## uncovered Pd(111) surface, reaction CoCp(CO)2 → Co(C5H5)(CO)* + CO* (dissociative adsorption), 1.05 nm² supercell
r²SCAN+rVV10 results
remark: r2SCAN+rVV10's magnetism here may be an artefact
Bader partial charge of the reacting palladium atom at the transition state: 0.04 e
Bader partial charge of the reacting cobalt atom at the transition state: 0.68 e
Bader partial charge of the reacting carbon atom at the transition state: 0.83 e

## amorphous Ga-Zn mixed oxide with a molar Ga-to-Zn ratio of 2:1, Ga atom (with a share of the trapped electrons; neighbours O at 1.85, 1.90 and 1.94 Å; H at 1.94 Å; nearest metal Ga at 2.45 Å; 1.68 Å from the defect) at an O vacancy holding one H (charge -1; as H on metal; the missing O was bonded to 3 Ga; nearest metals Ga at 1.7 Å, Ga at 1.8 Å, Ga at 2.2 Å, Zn at 2.9 Å and Ga at 3.1 Å)
HSE06 on r²SCAN geometries results
remark: such values missed their lab check; a learned potential made the glass; metals trap two of the electrons
gallium-71 quadrupolar coupling C_Q: -24.4 MHz
electric field gradient asymmetry parameter: 0.44

## alpha-quartz SiO2 (P3221), C on O's site next to interstitial Cu, net spin 0 μB at charge +3 and 1 μB at charge +2, in a metastable form at charge +2
DD-r²SCAN results
remark: the same atoms are lower as another defect; the pair isn't bound at some charges; an unsure charge correction
configuration coordinate displacement ΔQ for the +3/+2 transition: 9.96 amu^½ Å
largest single-atom relaxation between charge states +3 and +2: 1.18 Å

## zinc-blende GaSb (F-43m), interstitial H, charge -1
PBEsol results
remark: from a small supercell, whose images affect the defect strongly; the host's gap nearly or wholly closes in this functional
smallest eigenvalue of the on-site force-constant matrix of H: 1.3 eV/Å²
intermediate principal value of the onsite force-constant tensor Φ<sub>ii</sub> of the hydrogen atom: 1.3 eV/Å²
largest eigenvalue of the on-site force-constant matrix of H: 8.7 eV/Å²

## CH<sub>2</sub> on the (111) surface of rhodium precovered with 9.9 CO species per nm², supercell area of 1.01 nm²
RPBE//rev-vdW-DF2 results
remark: the same calculation in rev-vdW-DF2 missed its lab check on clean surfaces
formation energy relative to CH<sub>4</sub>(g) and H<sub>2</sub>(g): 1.88 eV
E<sub>ads</sub> − E<sub>ads</sub>(clean surface), positive if weaker: 0.69 eV

## γ-InSe (R3m), interstitial Li
DD-RSH-CAM + a hydrogenic model with r²SCAN's band mass results
remark: a lower state may be missing; this method missed its lab check
charge-state transition level (0/1+) referenced to the VBM: 1.43 eV
donor ionization energy (0/1+): 0.02 eV

## wurtzite AlN (P63mc), S on N's site next to Si on Al's site, charge +1, spin 1/2, about Cs symmetry, nucleus: Al with 4 N at 1.88 to 1.94 Å, 2.65 Å from the atom with the most spin, mean of 2 alike
PBEsol on HSE06 geometries results
remark: the isotropic part lacks core polarization
²⁷Al Fermi contact coupling A<sub>iso</sub>: -3.65 MHz
axial part b of the aluminum-27 hyperfine interaction (A∥ = A<sub>iso</sub> + 2b): 5.25 MHz

## InP (F-43m), substitutional Fe on the In site at the In-core 30° Shockley partial, Burgers vector 1/6⟨112⟩, line along ⟨110⟩, glide plane (111), core structure: glide set, with its core atoms paired along the line, one defect per 16.7 Å of line
HSE06 on r²SCAN geometries results
remark: not checked against measurements
stable q (core site, E<sub>F</sub> 65% of the way from VBM to CBM): 1 e
ground-state charge of the defect in bulk material away from the dislocation, Fermi level 65% of the gap above the valence band edge: -1 e
ε(0/-1) − E<sub>VBM</sub> in the bulk: 0.62 eV